## a Si vacancy near the interface of HfO2/SiO2 on Si(001), 1.7 Å into the Si from interface 1, the upper (001) face of Si against SiO2, at a site bonded to 4 Si
hybrid DFT (HSE06) results
remark: one site in one model
integrated spin density in charge state 0: 0.00 μ_B
shortest Si–Si internuclear distance across the vacancy with defect charge q = 0: 3.09 Å

## amorphous InGaZnO_x (In/Ga/Zn molar ratio 1/3/6), O atom (bonded to 1 Ga and 3 Zn; 3.45 Å from the defect) at an O vacancy (charge 0; the missing O was bonded to 4 Zn; nearest metals Zn at 1.6 Å, Zn at 1.8 Å, Zn at 1.8 Å, Zn at 2.9 Å and Zn at 3.1 Å)
LAK on r2SCAN geometries results
remark: such values missed their lab check; a learned potential made the glass
oxygen-17 quadrupolar coupling C_Q: 3.02 MHz

## unsupported (0001)-oriented slab of 6 cation layers from the P-3m1 hexagonal polymorph of La2O3, indexed on a 3.9 × 3.9 × 6.1 Å cell, 2×2 cell, bare
one-shot HSE06 on r2SCAN+rVV10 orbitals and geometries results
remark: not checked against measurements; the k-mesh can miss a band edge
IP (average of both sides): 6.44 eV
electron affinity averaged over both surfaces: 0.96 eV
calculated band gap (counting any surface states): 5.48 eV

## Al3Hf (space group I4/mmm), free-standing 2.88 nm thick (001) film, D022 structure, 13 atomic layers, both faces Al-terminated
PBEsol + non-self-consistent spin-orbit coupling on rescaled r2SCAN geometries results
N(EF): 0.349 states/(eV atom)

## a shorted capacitor of polar (Pca21) Hf0.5Zr0.5O2 (111) between Re(0001) electrodes, 6 cation planes thick, ordered alloy, hcp Re strained to fit the film, abrupt single-domain model, polarization counted from cubic fluorite
r2SCAN+rVV10 results
remark: the same calculation in HSE06 missed its lab check
Schottky barrier for electrons ΦBn (P away from the contact): 1.64 eV
EC − EF at the interface that the polarisation points towards: 1.80 eV
p-type SBH (polarization away from the interface): 2.94 eV
p-type Schottky barrier with polarisation pointing towards the interface: 2.79 eV

## bare (10-10) surface of GaN, etch step SF6(g) → F (on 1 Ga) + SF5 (on 1 N) (SF6 breaking its S-F bond), 0.99 nm² cell
rev-vdW-DF2//r2SCAN+rVV10 results
remark: not checked against measurements
pre-reaction adsorption energy (negative = favorable): -0.23 eV
product energy relative to the separated reactants: -2.09 eV

## InH2(CH3) + H2 → InH3 + CH4 (gas-phase protonolysis)
ωB97M-V//ωB97X-D3(BJ) results
molar reaction enthalpy ΔrH at T = 298 K: -38.4 kJ mol⁻¹
Gibbs free energy change for the reaction at 100 °C and 1 bar: -35.6 kJ mol⁻¹
Gibbs free energy change for the reaction at 200 °C and 1 bar: -34.7 kJ mol⁻¹
Gibbs free energy change for the reaction at 300 °C and 1 bar: -33.4 kJ mol⁻¹
Gibbs free energy change for the reaction at 400 °C and 1 bar: -31.9 kJ mol⁻¹

## amorphous InGaZnO4 of low density (4.75 g/cm³), O atom (bonded to 1 In, 1 Ga and 1 Zn; 3.38 Å from the defect) at interstitial H (charge -1; as a hydroxyl; nearest metals In at 2.5 Å, Zn at 2.7 Å, Zn at 2.7 Å, In at 3.6 Å and Ga at 3.6 Å)
DFT (r2SCAN) results
remark: not checked against measurements; a learned potential made the glass; metals trap two of the electrons, and in HSE06 such forms are almost never as stable as charge +1; without the cell's charged background, about 0.2 eV higher per unit of positive charge; with the core hole its sign may differ
ΔEB(O 1s, initial state) with respect to the pristine-film O average: 0.55 eV
initial-state O 1s core-level shift (CLS) from the same atom's binding energy in the pristine structure: -0.07 eV